Simulation summary

r2SCAN predicts that AlAuFe8 (space group Pmma, No. 51) has a mass density of 8.91 g cm⁻³, an energy relative to competing phases of 23 meV/atom, an atomisation energy per atom of 4.50 eV/atom and a DOS at the Fermi level of 0.58 per eV per atom.
HSE06 gives AgGeInS2Se2 (space group C2, No. 5) a calculated bandgap energy of 2.30 eV.
r2SCAN gives Ga2RhV (space group P4/nmm, No. 129) an average volume per atom of 14.0 A^3/atom.
HSE06, as a correction to r²SCAN+rVV10 gives the (100) surface of HgF2·H2O (space group P21/c) an ionisation potential at the HSE06 level of 9.18 eV and a HSE06 electron affinity of 6.22 eV.
r²SCAN+rVV10 predicts that zinc-blende CdTe (space group F-43m) has a bulk modulus of 42 GPa. In the lab, CdTe (F-43m) shows a bulk modulus of 42 GPa (zincblende).
r²SCAN+rVV10 gives Mo12NbO48SbZr4 (space group P3, No. 143) a mass density of 4.17 g cm⁻³ and an atomisation energy per atom of 6.06 eV/atom.
HSE06 gives Sc2TiO5 (space group Pnma) a calculated bandgap energy of 4.87 eV.
r2SCAN predicts that Pr3Cu4Sn4 (space group Immm) has a shear modulus μ of 52 GPa and a Young's modulus E of 128 GPa.